Simulation summary

At the HSE06-D3(BJ)//r²SCAN+rVV10 level, the etch step (*Ge)2GeI2 → the surface without it + GeI2(g) (GeI2 leaving; once the site has reacted with 1 HI) on Ge(111), with one H on each top Ge atom (1.25 nm² cell) (remark: r2SCAN+rVV10 missed its lab check on barriers; the product is barely a minimum; the saddle may be that of another motion) shows a reverse barrier (from the adsorbed products) of 0.00 eV.
At the HISS level, a Ge vacancy near the SiO2/strained Si0.5Ge0.5(001) interface (in-plane lattice parameter of Si) (3.3 Å from interface 2 on the Si0.5Ge0.5 side, at a site with 2 Ge and 2 Si nearest neighbours) (remark: one site in one model; one charge is only metastable; a nearby site is lower; a lower state of another sort isn't counted; includes a wider rearrangement of the stack; its rebonding leaves an atom further out short of a bond; not converged with the cell's size; the same calculation in HSE06 missed its lab check) shows a transition level above valence band of Si0.5Ge0.5 (-1/-2) of 1.56 eV.
According to PBEsol ΔSCF on r²SCAN+rVV10 geometries, a Co atom (in C2CoNO3; bonded to N and 2 C, and to O of the surface) of the adsorbed product of the step Co(CO)3(NO) → Co(CO)2(NO)* + CO on hydroxylated monoclinic HfO2(-111), with 2.3 terminal OH and 2.3 bridging OH per nm² (coverage 0.76 per nm²) (remark: not checked against measurements; the product may have lower forms; less sure, as electrons probably drifted into a level that the hole pulls down; less sure for a transition metal in a compound) has a core-level Co 2p3/2 binding-energy shift (relative to Co bonded to N and 3 C in gaseous Co(CO)3(NO)) of -2.00 eV.
According to HSE06, Pd_Zr in monoclinic ZrO2 (total magnetization (μB): 2 for q = +2, 1 for q = +1, metastable minimum for q = +1) (remark: the same atoms are lower as another defect; from an extrapolated curve; such values missed their lab check) has a relaxation energy (charge +2, from the geometry of charge +1) of 0.95 eV and a Huang Rhys factor (charge +2, from the geometry of charge +1) of 27.
At the harmonic transition-state theory on RPBE//rev-vdW-DF2 level, the decomposition of H2O* to OH* + H* over Rh(211) in the presence of coadsorbed cyclopentadienyl (Cp) at 1.7 nm⁻² (1.78 nm² surface supercell) (remark: the search may have missed a lower arrangement of the layer; any barrier to entering the layer is left out) shows a log10 of the reaction probability per collision from the gas (300 °C, if the layer doesn't block it) of -7.5.
At the PBEsol ΔSCF on HSE06 geometries level, an O atom (bonded to 4 Hf at 2.06 to 2.51 Å; 2.6 Å from the defect's centre; 4.3 Å into the amorphous HfO2 from the interface) at an O vacancy (charge -2; spin moment 2 μB; 5.1 Å into the amorphous HfO2 from the interface) in a stack of amorphous HfO2 film on amorphous Al2O3 (remark: atoms' shifts narrowly missed their lab check; one small model of the interface; the mean of any spin-split line; includes a wider rearrangement of the stack) shows a core-level O 1s binding-energy shift (relative to the same atom without the defect) of -0.26 eV.
At the ωB97M-V//r²SCAN+rVV10 level, SiMe3Cl adsorbed on α-cristobalite SiO2(101) with 4.9 NH2 per nm² (coverage 0.61 per nm², intact) (remark: not checked against measurements; the surface is metastable, as it has a lower form) shows an adsorption energy (negative if bound) of -0.52 eV.
According to r2SCAN, a Ga atom (bonded to 5 O; 3.54 Å from the defect) at interstitial H (charge +1; as a hydroxyl; nearest metals Ga at 2.4 Å, Ga at 2.5 Å, Ga at 2.6 Å, In at 2.8 Å and Zn at 2.8 Å) in amorphous In-Ga-Zn oxide (In:Ga:Zn = 2:3:1) (remark: not checked against measurements; a learned potential made the glass; without the cell's charged background, about 0.2 eV higher per unit of positive charge; with the core hole its sign may differ) has an initial-state Ga 1s binding-energy shift (relative to its element's mean in the defect-free film) of 0.00 eV and an initial-state Ga 1s binding-energy shift (relative to the same atom without the defect) of -0.02 eV.
At the DD-PBE0 on HSE06 geometries level, Ru_i in α-Al2O3 (R-3c, #167) (charge 0, spin 1, about S6 symmetry, nucleus: Al with 6 O at 1.84 to 1.98 Å, 3.69 Å from the atom with the most spin, mean of 6 alike) (remark: the ground state is unsure; the isotropic part lacks core polarization) shows an isotropic ²⁷Al hyperfine coupling a of 2.88 MHz and an axial ²⁷Al hyperfine coupling b (A∥ = a + 2b) of 0.48 MHz.
At the rev-vdW-DF2 level, SiCl2SiCl3 on the Si/Ti-terminated C54 TiSi2(131) surface (a < b < c setting) (remark: some starts fell apart, so it may be short-lived) shows a shortest bond from adsorbate Si to surface Ti of 2.50 Å, a shortest bond from adsorbate Cl to surface Ti of 2.39 Å, a longest Cl-Si bond length within the adsorbate of 2.44 Å and a Si-Si bond length within the adsorbate of 2.41 Å.
At the ωB97X-D3(BJ) level, the product complex of the gas-phase ligand exchange Rh(acac)(cod) + BCl3 → Rh(cod)Cl + BCl2OC(CH3)(CHC(CH3)(O)) (singlet; acac: acetylacetonate, cod: 1,5-cyclooctadiene) shows a Rh-O distance (bond that the reaction breaks) of 3.09 Å, a Rh-O Mayer bond order (bond that the reaction breaks) of 0.00, a B-Cl distance (bond that the reaction breaks) of 3.64 Å, a B-Cl Mayer bond order (bond that the reaction breaks) of 0.00, a Rh-Cl distance (bond that the reaction forms) of 2.35 Å and a Rh-Cl Mayer bond order (bond that the reaction forms) of 0.72.
According to DLPNO-CCSD(T)/CBS//B3LYP-D4 plus ωB97M-V/SMD solvation, the solution-phase reaction HOCl + SiH(SiH3)2(OSiH3) → HCl + Si(OH)(SiH3)2(OSiH3) (solvent: water) (undissociated solutes at 1 mol L⁻¹ in pure water, no explicit solvent molecules) (remark: checked against only a few measurements) has a Gibbs energy of reaction at 25 °C of -351.2 kJ/mol.
According to r²SCAN molecular dynamics, the recoil ejection of N from the surface of initially adsorbate-free Cu(110) slab with N added at an areal density of 8.4 nm⁻² (single trajectory, topmost N bonded to 4 Cu atoms of the slab and given 6.308 eV of kinetic energy along the outward normal, 0.72 nm² supercell, T = 0 K) has a force pulling the N back (at 81.39 fs) of 0.10 eV/Å.
According to r²SCAN+rVV10//rev-vdW-DF2, adsorbed SiH3N(CH3)2 on the Ni-terminated δ-phase Ni2Si(100) slab (lattice parameters b < a < c) with a preadsorbed N(CH3)2 coverage of 3.8 nm⁻² (1.05 nm² surface supercell) (remark: a rough estimate, and no saddle; the path's top lies elsewhere) has an energy to press the molecule through the layer, relative to the gas of 0.12 eV.
At the RPBE//r²SCAN+rVV10 level, the reaction NH2* + H* → NH* + H2(g) (elimination from an adsorbed fragment; the group's H leaves with the other site's H) at two bonded surface atoms (Al-NH2 and N-H) on otherwise clean AlN(10-10) (1.23 nm² cell) (remark: not checked against measurements; a structure isn't fully relaxed; other bonds change too; the path's product lies well above the lowest; the surface rearranged as it relaxed) shows a reverse barrier (from the adsorbed products) of 0.85 eV.
At the r2SCAN level, N trapped at a vacancy of W in WC (P-6m2) (N next to 5 W and 1 C, host C displaced off the lattice sites, including the vacancy's formation, N taken from NH3 with release of H2, removed W referred to the pure element) (remark: not checked against measurements) shows a solution energy (without zero-point energy) of 6.85 eV and a solution energy (with zero-point energy) of 6.44 eV.
At the ωB97M-V/C-PCM//B3LYP-D4 level, aqueous-phase Si–N bond cleavage by H2O in the silicon nitride model cluster SiF3-NHSiH3 (4 additional explicit water molecules, pure water, associative mechanism) (remark: this method missed its lab check; in ωB97M-V/SMD it lies below a neighboring minimum, so is no barrier from that side) shows a Gibbs energy of the second transition state relative to the separated reactants (H transfer, 25 °C) of 19.7 kJ/mol.
At the transition-state theory on PBEsol with r²SCAN+rVV10's prefactor level, a single Bi adatom on Au(111) (remark: the same calculation in r2SCAN+rVV10 missed its lab check on barriers; only a scale, as the barrier is under 3 kT) shows a rate per path of hopping in the easiest direction (400 °C) of 1.1e+11 s⁻¹.
At the B2GP-PLYP-D3(BJ)//ωB97X-D3(BJ) level, the gas-phase dissociative ionization e⁻ + As(NEt2)2(OH) → As(NEt2)2⁺ + OH + 2 e⁻ (remark: not checked against measurements) shows a thermochemical threshold energy at 0 K of 9.11 eV.
At the RPBE//r²SCAN+rVV10 level, the reaction AsH2C(CH3)3(g) + CH3* → AsHC(CH3)3* + CH4(g) (exchange with a surface group; the molecule's H atom bonds to the surface group's C atom, and the rest of the molecule stays on the surface) at a surface Ga atom on otherwise clean GaAs(001)-c(4×4)α (an adjacent As H-terminated, middle dimer in its block, cell 1.28 nm²) (remark: not checked against measurements) shows an activation barrier (from the adsorbed state) of 1.45 eV, a transition-state energy (relative to the separated reactants) of 1.39 eV and a reverse barrier (from the adsorbed products) of 1.15 eV.
At the r²SCAN with HSE06 band edges level, Pd_B in c-BN (remark: a charge may not be stable) shows a lowest stable charge of -3 e.
At the r2SCAN level, a Si vacancy decorated with 2 H atoms near the interface of Si2N2O on Si(001) (Si side of interface 1, d = 3.5 Å) (remark: one site in one model; one charge is only metastable; the same calculation in HSE06 missed its lab check) shows a transition level above valence band of Si (-1/-2) of 1.03 eV.
According to RPBE//rev-vdW-DF2, HF* → F* + H* on Al-terminated Al3Ti(110) with 15.0 F/nm² preadsorbed (1.4 nm² surface supercell) (remark: the surface itself rearranges; the layer rearranges into a lower form than its reference; the layer has a lower arrangement that the search missed; the barrier may be too high, as the path starts above the reactants' lowest state; counts from the reactant's rearranged layer; the top may be too high, as its layer is in a higher form than the reactant's; may include a further rebuilding of the surface; a lower path, on which other bonds change too, may exist; the saddle is mainly another motion than the bond's breaking) has an activation barrier from the adsorbed reactant of 2.02 eV.
At the transition-state theory with Eckart tunneling on PBE0-D3(BJ)//ωB97X-D3(BJ) (ωB97X-V for some structures) level, the gas-phase ligand exchange MoO2(acac)2 + BH3 → MoH(O)2(acac) + BH2OC(CH3)(CHC(CH3)(O)) (acac: acetylacetonate) (remark: not checked against measurements; overstated, as the saddle lies below the reactants) shows a log10 of the rate constant in cm³ molecule⁻¹ s⁻¹ (100 °C, high-pressure limit) of -12.8, a log10 of the rate constant in cm³ molecule⁻¹ s⁻¹ (200 °C, high-pressure limit) of -12.9, a log10 of the rate constant in cm³ molecule⁻¹ s⁻¹ (300 °C, high-pressure limit) of -13.0 and a log10 of the rate constant in cm³ molecule⁻¹ s⁻¹ (400 °C, high-pressure limit) of -13.1.
According to DD-PBE0 on HSE06 geometries, Os_Ti in rutile TiO2 (charge +2, spin 1, about C2h symmetry, nucleus: O with 1 Os at 1.87 Å and 2 Ti at 2.09 to 2.10 Å, 1.87 Å from the atom with the most spin, mean of 2 alike) has an isotropic ¹⁷O hyperfine coupling a of -0.90 MHz, an axial ¹⁷O hyperfine coupling b (A∥ = a + 2b) of -7.97 MHz, a quadrupole coupling eQVzz/h of ¹⁷O of -1.55 MHz and a net spin on the atom (in its Voronoi cell) of 0.085 electrons.
At the LAK on r²SCAN geometries level, an O atom (bonded to 3 In and 1 Zn; 2.89 Å from the defect) at an O vacancy holding two H (charge 0; as two H on metals; the missing O was bonded to 3 In; nearest metals In at 2.1 Å, In at 2.2 Å, In at 2.2 Å, In at 3.0 Å and In at 3.4 Å) in amorphous 4:1:1 indium-gallium-zinc oxide (remark: such values missed their lab check; a learned potential made the glass) shows a quadrupole coupling C_Q of ¹⁷O of -2.73 MHz.
According to r²SCAN+rVV10 with HSE06 band edges, Ta_Sb in BiSbTe3 (P2/m, #10) (chemically ordered alloy) (remark: a further charge may be stable; this method missed its lab check) has a highest stable charge of 2 e and a lowest stable charge of 0.00 e.
According to r²SCAN with half a core hole, an O atom (neighbours Ga at 1.88 Å (which has 5 O), In at 2.01 Å (5 O), In at 2.09 Å (6 O)) in amorphous InGaZnO4 cooled from the melt at 270 K/ps (defect-free, quenched sample 8, rearranged to a lower-energy structure, broadened by 1 eV, energy axis aligned to the experimental ZnO peak) (remark: not checked against measurements; a learned potential made the glass) has a peak cross-section of the O K-edge absorption (1st of 5 peaks) of 0.63 Mb, a peak cross-section of the O K-edge absorption (2nd of 5 peaks) of 0.83 Mb, a peak cross-section of the O K-edge absorption (3rd of 5 peaks) of 0.94 Mb, a peak cross-section of the O K-edge absorption (4th of 5 peaks) of 0.88 Mb and a peak cross-section of the O K-edge absorption (5th of 5 peaks) of 0.51 Mb.
At the LAK with a full core hole on r²SCAN geometries level, an O atom (neighbours In at 2.11 Å (which has 5 O), In at 2.20 Å (6 O), In at 2.24 Å (6 O), In at 2.27 Å (6 O)) in amorphous 10:1:1 indium-gallium-zinc oxide (pristine structure from quench run 5, 1 eV line broadening, absolute energy scale set by the measured peak of ZnO) (remark: not checked against measurements; a learned potential made the glass) shows a peak cross-section of the O K-edge absorption (1st of 3 peaks) of 1.09 Mb, a peak cross-section of the O K-edge absorption (2nd of 3 peaks) of 0.69 Mb and a peak cross-section of the O K-edge absorption (3rd of 3 peaks) of 0.77 Mb.
At the r²SCAN-D4//ωB97X-D3(BJ) level, gaseous CoHBr(CO)2(NO) (remark: spin-contaminated) shows an energy of the triplet relative to the singlet of 89.4 kJ/mol.
According to ωB97M-V/SMD//B3LYP-D4, the aqueous oxidation of the Si-As bond of SiF3-AsH2 (a cluster model of arsenic-doped silicon) by peracetic acid (3 further explicit waters, etchant at 1 mol/L, an alternative to the lowest path found, multistep oxidation) (remark: this method missed its lab check; rough, as a constrained structure stands in for a saddle) has a Gibbs energy barrier at 25 °C (largest rise from the reactants or any minimum reached first) of 72.8 kJ/mol.
According to transition-state theory with Eckart tunneling on ωB97M-V//ωB97X-D3(BJ), the gas-phase protolysis ScCp2Cl + HCOOH → Sc(HCOO)Cp2 + HCl (remark: this method missed its lab check on rates; overstated, as the saddle lies below the reactants) has a log10 of the rate constant in cm³ molecule⁻¹ s⁻¹ (100 °C, high-pressure limit) of -12.2, a log10 of the rate constant in cm³ molecule⁻¹ s⁻¹ (200 °C, high-pressure limit) of -12.9, a log10 of the rate constant in cm³ molecule⁻¹ s⁻¹ (300 °C, high-pressure limit) of -13.3 and a log10 of the rate constant in cm³ molecule⁻¹ s⁻¹ (400 °C, high-pressure limit) of -13.6.